Computed values

amorphous HfO<sub>2</sub> surface at a coverage of 6.7 OH per nm², I atom (in I3Si; bonded to Si; one of 3 alike) of reacted SiI4 (split into I3Si (on O) and I (on Hf)), 0.84 nm⁻² coverage
functional: HSE06 ΔSCF on r²SCAN+rVV10 geometries
remark: its lab check passed, but had no case like this; one small patch, and a learned potential made the glass; other products may be lower
binding energy E<sub>b</sub> of the iodine 3d5/2 level with respect to the vacuum level of the surface without adsorbates (calibrated to one measured line): 624.81 eV

hydroxylated monoclinic ZrO2(-111), with 4.5 bridging OH per nm², I atom (bonded to Zr of the surface; accepting 2 H bonds from O) of reacted HI (split into I (on Zr) and H (on O)), coverage 0.75 per nm²
functional: PBEsol ΔSCF on r²SCAN+rVV10 geometries
remark: its lab check passed, but had no case like this; other products may be lower
binding energy E<sub>b</sub> of the iodine 3d5/2 level with respect to the vacuum level of the surface without adsorbates (calibrated to one measured line): 623.79 eV